Computed values

| compound | system | theory | remark | result |
|---|---|---|---|---|
| amorphous In-Ga oxide (In:Ga = 1:2) | In atom (bonded to 6 O; to 5 O without the defect; 2.55 Å from the defect) at interstitial H (charge +1; as a hydroxyl; nearest metals Ga at 2.3 Å, In at 2.6 Å, In at 2.6 Å, Ga at 2.7 Å and Ga at 2.7 Å) | HSE06 on r2SCAN geometries | such values missed their lab check, which had only other elements; a learned potential made the glass; the sign means little, as η is near 1 | ¹¹⁵In quadrupolar coupling constant C_Q -248 MHz |
| amorphous InZnO_x (In/Zn = 2/1) | In atom (bonded to 5 O; 3.22 Å from the defect) at an O vacancy with one H 2.8 Å away (charge -1; as H on metal; the missing O was bonded to 3 In; the metals nearest to the vacant site are In at 1.4 Å, Zn at 2.0 Å, Zn at 2.4 Å, In at 2.5 Å and Zn at 3.2 Å) | LAK on r2SCAN geometries | such values missed their lab check, which had only other elements; a learned potential made the glass; the structure isn't a minimum in HSE06; it may ionize in a larger cell; metals trap two of the electrons, and in HSE06 such forms are almost never as stable as charge +1 | ¹¹⁵In quadrupolar coupling constant C_Q -156 MHz |
| In-Ga-Zn oxide (amorphous, 2:3:1 metal atomic ratio) | In atom (bonded to 6 O at 2.09 to 2.61 Å), pristine structure from quench run 7 | LAK on r2SCAN geometries | such values missed their lab check, which had only other elements; a learned potential made the glass | ¹¹⁵In quadrupolar coupling constant C_Q 170 MHz |
| In-Ga-Zn oxide (amorphous, 2:1:1 metal atomic ratio) | In atom (bonded to 6 O; 3.56 Å from the defect) at an O vacancy (charge +2; the missing O was bonded to 3 In and 1 Ga; nearest metals In at 2.2 Å, In at 2.3 Å, Ga at 2.4 Å, In at 2.5 Å and In at 3.3 Å) | DFT-r2SCAN | such values missed their lab check, which had only other elements; a learned potential made the glass; the sign means little, as η is near 1 | ¹¹⁵In quadrupolar coupling constant C_Q 223 MHz; η_Q 0.94 |
| amorphous InGaO_x (In/Ga = 1/1) | In atom (bonded to 6 O; to 7 O without the defect; 2.26 Å from the defect) at an O vacancy holding one H (charge +1; as H on metal; the missing O was bonded to 2 In and 2 Ga; nearest metals Ga at 1.6 Å, In at 2.2 Å, In at 2.3 Å, Ga at 2.6 Å and Ga at 3.6 Å) | DFT-r2SCAN | such values missed their lab check, which had only other elements; a learned potential made the glass | ¹¹⁵In quadrupolar coupling constant C_Q -94 MHz; η_Q 0.25 |
| In-Ga-Zn oxide (amorphous, 3:2:1 metal atomic ratio) | In atom (with a share of the trapped electrons; neighbours O at 2.17, 2.18, 2.23, 2.25 and 2.27 Å; nearest metal Ga at 2.70 Å; 4.92 Å from the defect) at an O vacancy holding one H (charge -1; as H on metal; the missing O was bonded to 1 In and 2 Ga; nearest metals Ga at 1.8 Å, In at 2.4 Å, Ga at 2.8 Å, In at 3.4 Å and Ga at 3.5 Å) | DFT-r2SCAN | such values missed their lab check, which had only other elements; a learned potential made the glass; it may ionize in a larger cell; metals trap two of the electrons, and in HSE06 such forms are almost never as stable as charge +1 | ¹¹⁵In quadrupolar coupling constant C_Q 129 MHz; η_Q 0.77 |
| amorphous InZnO_x (In/Zn = 5/1) | In atom (bonded to 6 O at 2.17 to 2.30 Å), pristine structure from quench run 6 | r2SCAN with semicore states | such values missed their lab check, which had only other elements; a learned potential made the glass | ¹¹⁵In quadrupolar coupling constant C_Q 176 MHz |
| amorphous In-Ga-Zn oxide (In:Ga:Zn = 5:1:3) | In atom (bonded to 6 O at 2.13 to 2.49 Å), defect-free, quenched sample 5 | LAK on r2SCAN geometries | such values missed their lab check, which had only other elements; a learned potential made the glass | ¹¹⁵In quadrupolar coupling constant C_Q 139 MHz |
| amorphous InGaO_x (In/Ga = 2/1) | In atom (bonded to 5 O at 2.05 to 2.49 Å), pristine structure from quench run 6 | LAK on r2SCAN geometries | such values missed their lab check, which had only other elements; a learned potential made the glass | ¹¹⁵In quadrupolar coupling constant C_Q 171 MHz |
| amorphous InZnO_x (In/Zn = 1/2) | In atom (bonded to 4 O; 3.66 Å from the defect) at an O vacancy with one H 2.5 Å away (charge -1; as H on metal; the missing O was bonded to 1 In and 3 Zn; the metals nearest to the vacant site are In at 1.6 Å, Zn at 1.8 Å, Zn at 1.8 Å, Zn at 2.1 Å and In at 3.4 Å) | DFT-r2SCAN | such values missed their lab check, which had only other elements; a learned potential made the glass; it may ionize in a larger cell; metals trap two of the electrons, and in HSE06 such forms are almost never as stable as charge +1 | ¹¹⁵In quadrupolar coupling constant C_Q -260 MHz; η_Q 0.24 |
| amorphous In-Ga-Zn oxide (In:Ga:Zn = 2:1:3) | In atom (bonded to 6 O at 2.12 to 2.30 Å) (the lower in coupling of 2 such), defect-free, quenched sample 3 | LAK on r2SCAN geometries | such values missed their lab check, which had only other elements; a learned potential made the glass | ¹¹⁵In quadrupolar coupling constant C_Q 166 MHz |
| am-In2O3 | In atom (bonded to 5 O at 2.03 to 2.42 Å), pristine structure from quench run 6 | r2SCAN with semicore states | such values missed their lab check, which had only other elements; a learned potential made the glass | ¹¹⁵In quadrupolar coupling constant C_Q 149 MHz |
| In-Ga-Zn oxide (amorphous, 2:1:2 metal atomic ratio) | In atom (bonded to 5 O; 2.78 Å from the defect) at an O vacancy holding one H (charge +1; as H on metal; the missing O was bonded to 1 In and 3 Zn; nearest metals Zn at 1.9 Å, Zn at 2.3 Å, Zn at 2.5 Å, In at 2.8 Å and Zn at 3.8 Å) | LAK on r2SCAN geometries | such values missed their lab check, which had only other elements; a learned potential made the glass; the sign means little, as η is near 1 | ¹¹⁵In quadrupolar coupling constant C_Q 324 MHz |
| In-Ga-Zn oxide (amorphous, 10:1:1 metal atomic ratio) | In atom (bonded to 5 O at 2.08 to 2.15 Å), pristine structure from quench run 5 | r2SCAN with semicore states | such values missed their lab check, which had only other elements; a learned potential made the glass | ¹¹⁵In quadrupolar coupling constant C_Q 185 MHz |
| low-density amorphous InGaZnO4 (5.24 g/cm³) | In atom (bonded to 5 O; to 6 O without the defect; 2.06 Å from the defect) at an O vacancy with one H 2.5 Å away (charge -1; as H on metal; the missing O was bonded to 2 In and 2 Zn; the metals nearest to the vacant site are In at 1.7 Å, Zn at 1.8 Å, In at 2.1 Å, Zn at 2.3 Å and Ga at 3.4 Å) | HSE06 on r2SCAN geometries | such values missed their lab check, which had only other elements; a learned potential made the glass; it may ionize in a larger cell; metals trap two of the electrons, and in HSE06 such forms are almost never as stable as charge +1 | ¹¹⁵In quadrupolar coupling constant C_Q -233 MHz |
| amorphous In-Ga-Zn oxide (In:Ga:Zn = 5:1:6) | In atom (bonded to 6 O at 2.09 to 2.26 Å), defect-free, quenched sample 7 | r2SCAN with semicore states | such values missed their lab check, which had only other elements; a learned potential made the glass | ¹¹⁵In quadrupolar coupling constant C_Q 132 MHz |